DFT results

cubic Ni [Fm-3m, No. 225] was studied in r2SCAN on rescaled PBEsol geometries (remark: not checked against measurements), where its ballistic conductance per cross-sectional area of the bulk crystal for [110] transport at room temperature equals 1.70 ×10¹⁵ S/m².

Ga randomly substituted for Ru in hexagonal Ru [P63/mmc, No. 194] (3.1 per 100 lattice sites) was studied in GGA-PBEsol, where its typical nearest-neighbour Ga–Ga separation equals 3.72 Å, its typical distance d(Ga–Ru) to the closest Ru atom equals 2.65 Å and its typical nearest-neighbour Ru–Ru separation equals 2.61 Å.

the reaction Ir(cod)(Cp)* → Ir(cyclo[CCHCHCHCH])(cod)* + H* on Ir(111) precovered with 1.2 (Cp) per nm² (1.61 nm² cell, cod: 1,5-cyclooctadiene) was studied in r2SCAN+rVV10//rev-vdW-DF2 (remark: the same calculation in rev-vdW-DF2 missed its lab check on clean surfaces' barriers), where its activation barrier relative to the adsorbed reactant equals 0.17 eV.

An In atom (bonded to 6 O; 3.87 Å from the defect) at interstitial H (charge -1; as H on metal; nearest metals Zn at 1.6 Å, Zn at 1.8 Å, Zn at 2.2 Å, Zn at 3.3 Å and Zn at 3.3 Å) in amorphous InZnO_x (In/Zn = 1/5) was studied in LAK on r2SCAN geometries (remark: such values missed their lab check, which had only other elements; a learned potential made the glass; usually not the lowest form at this charge; includes a lasting rearrangement of the glass), where its C_Q(¹¹⁵In) equals 104 MHz.

An In atom (bonded to 5 O; 3.80 Å from the defect) at an O vacancy with one H 2.3 Å away (charge -1; as H on metal; the missing O was bonded to 2 In and 2 Zn; the metals nearest to the vacant site are Zn at 1.6 Å, In at 1.8 Å, Zn at 1.9 Å, In at 2.3 Å and Ga at 3.4 Å) in a-InGaZnO4 (cooling rate 270 K/ps) was studied in r²SCAN (remark: not checked against measurements; a learned potential made the glass; it may ionize in a larger cell; metals trap two of the electrons, and in HSE06 such forms are almost never as stable as charge +1; without the cell's charged background, about 0.2 eV higher per unit of positive charge; with the core hole its sign may differ), where its In 1s XPS binding energy shift (initial-state approximation) referenced to the mean of all In sites in the defect-free film equals 0.40 eV and its In 1s binding energy shift in the initial-state approximation, relative to the same atom without the defect equals -0.01 eV.

CH2CH2I* on Mo(110) with C5H5 preadsorbed at 2.3 nm⁻² (1.75 nm² cell) was studied in RPBE//rev-vdW-DF2 (remark: the same calculation in rev-vdW-DF2 missed its lab check on clean surfaces; an adsorbed state may be short-lived), where its reaction energy to form it from the gases CH4, HI and H2 equals 2.05 eV.

Within r²SCAN, the (Si_Hf + Si_Hf) complex in o-HfO2 [Pca21, No. 29] (charge -2, C1 symmetry, local vibrational mode: the 3rd highest of 7) is found to have a fraction of the mode's kinetic energy on one O atom 1.64 Å from the defect Si atom of 0.25, an E_kin(atom)/E_kin(mode) for the defect Si farther from its nearest O of 0.19, a fraction of the mode's kinetic energy on one O atom 1.66 Å from the defect Si atom of 0.15, a fraction of the mode's kinetic energy on one O atom 1.63 Å from the defect Si atom of 0.10, a fraction of the mode's kinetic energy on one O atom 1.69 Å from the defect Si atom of 0.09 and a fraction of the mode's kinetic energy on one O atom 1.67 Å from the defect Si atom of 0.07.

An O atom (bonded to 1 In and 2 Ga; 2.92 Å from the defect) at interstitial H (charge -1; as H on metal; nearest metals In at 1.8 Å, Ga at 2.5 Å, Ga at 2.7 Å, Ga at 2.9 Å and Ga at 3.0 Å) in amorphous In-Ga oxide (In:Ga = 1:5) was studied in r²SCAN (remark: such values missed their lab check; a learned potential made the glass; usually not the lowest form at this charge), where its C_Q(¹⁷O) equals 6.57 MHz and its asymmetry parameter of the nuclear quadrupole interaction equals 0.31.